DFT results

Calculations on NiTi4S8 (R-3m) with r²SCAN yield a mean Bader basin volume (Ni) of 10.9 Å³, a mean Bader basin volume (Ti) of 8.9 Å³ and a mean Bader basin volume (S) of 24.1 Å³.
Calculations on rhombohedral CH3O3PPb (R-3, rhombohedral) with r²SCAN+rVV10 yield a mean Bader basin volume (Pb) of 24.5 Å³, a mean Bader basin volume (H) of 7.3 Å³, a mean Bader basin volume (C) of 12.7 Å³, a mean Bader basin volume (P) of 3.4 Å³ and a mean Bader basin volume (O) of 15.8 Å³.
With r²SCAN, we obtain for tetragonal PtCuAuIn (I-4m2, tetragonal) a mean Bader basin volume (Pt) of 19.3 Å³, a mean Bader basin volume (Cu) of 11.9 Å³, a mean Bader basin volume (Au) of 18.6 Å³ and a mean Bader basin volume (In) of 14.3 Å³.
With r²SCAN, we obtain for monoclinic bismuth sulfate (Bi2(SO4)3) (P21/c, monoclinic) a mean Bader basin volume (Bi) of 18.2 Å³, a mean Bader basin volume (S) of 3.5 Å³ and a mean Bader basin volume (O) of 16.8 Å³.
With r²SCAN, we obtain for CaCuSn (Pnma) a mean Bader basin volume (Ca) of 14.3 Å³, a mean Bader basin volume (Cu) of 20.4 Å³ and a mean Bader basin volume (Sn) of 31.3 Å³.
With r²SCAN, we obtain for hexagonal CaTaGe3 (P63/mmc, hexagonal) a mean Bader basin volume (Ca) of 14.0 Å³, a mean Bader basin volume (Ta) of 16.4 Å³ and a mean Bader basin volume (Ge) of 23.6 Å³.
With r²SCAN, we obtain for orthorhombic ZrV3C (Pnma, orthorhombic) a mean Bader basin volume (Zr) of 15.4 Å³, a mean Bader basin volume (V) of 12.7 Å³ and a mean Bader basin volume (C) of 11.6 Å³.
Calculations on tetragonal NaPdH2 (P4/mmm, tetragonal) with r²SCAN yield a mean Bader basin volume (Na) of 8.2 Å³, a mean Bader basin volume (Pd) of 22.5 Å³ and a mean Bader basin volume (H) of 6.2 Å³.